DFT results

barium iron arsenide (BaFe2As2) (I4/mmm), under 20 GPa pressure | DFT-PBE | density of states within about 0.2 eV of the Fermi level 0.469 states/eV per atom
PSnTe3 (C2/m) | rev-vdW-DF2 (remark: doubtful) | density of states within about 0.2 eV of the Fermi level 0.174 states/eV per atom
HfNbCr2Mo4 intermetallic (P4/mmm), uniaxial strain ∥ [001]: +2% | optB88-vdW (remark: doubtful: the average over energy may be far from the value at the Fermi level itself, and can even change the other way) | density of states within about 0.2 eV of the Fermi level 0.750 states/eV per atom
sodium lithium barium nitride NaLiBa6N2 (P-6m2), +3% (0001) biaxial strain | DFT-PBEsol | density of states within about 0.2 eV of the Fermi level 0.768 states/eV per atom | energy relative to the unstrained cell 6.130 meV/atom | mean in-plane stress, positive in tension 0.799 GPa